Crystal	Space group	System	Functional	Result
NaGdO2	#141	-	r²SCAN	max. atomic moment 6.86 μ_B; magnetic polarization J 0.00 T; energy gain of the FM state over the most stable alternative spin configuration -6 meV per magnetic atom
CuAlSnS4	Imma	-	r²SCAN	bulk modulus B_0 87 GPa
Li3TmNi8	#160	-	r²SCAN	bulk modulus B_0 126 GPa
CaF2-type nickel disilicide	-	(111) face, NSP calculation	r²SCAN	γ_surf 1.1 J/m2
GdMo2SbO9	C2/c	-	r2SCAN+U	mass density 4.92 g/cm³; energy relative to the most stable decomposition products 13 meV atom⁻¹
D019 Mn3Ga	P63/mmc	(0001) surface	r²SCAN	γ_surf 1.4 J/m2
C15 CaNi2	Fd-3m	-	r2SCAN, Reuss's bound at 300 K	bulk modulus (Reuss bound) at room temperature calculated with r²SCAN 93.7 GPa
Sr10O(PO4)6	#143	-	HSE	theoretical band-gap energy 4.3 eV
dirubidium disulfide (Rb2S2)	#189	-	r²SCAN	modulus of elasticity in shear 8 GPa; elastic modulus (E) 21 GPa
CuTaO3	#12	-	r2SCAN+U	atomic volume 14 Å³/atom
CdInAlSe4	#82	-	AFQMC on the volume (with the RPA's size correction)	bulk modulus from auxiliary-field quantum Monte Carlo 35.6 GPa; equilibrium volume V_0 from auxiliary-field QMC 27.09 Å³/atom; volume correction ΔV/V from AFQMC -3.3 %
Rb2Pb(SeO3)2	R-3m	-	r2SCAN+rVV10	theoretical smallest valence-to-conduction band separation at the same k-point 3.94 eV
LiAlGeS4	I-4	-	r2SCAN+rVV10	total magnetic moment per atom 0.0 μB/atom
KCo2Se3	#11	-	r2SCANh	total magnetic moment per atom 0.0 μB/atom
Nb4Mo3Ru	#47	-	r²SCAN	mass density 9.58 g/cm³; energy relative to the most stable decomposition products 3 meV atom⁻¹; cohesive energy (E_coh) 6.30 eV per atom; Fermi-level density of states 0.53 per eV per atom
Ca2NiSi	#160	-	r²SCAN	ΔE_f -0.5 eV per atom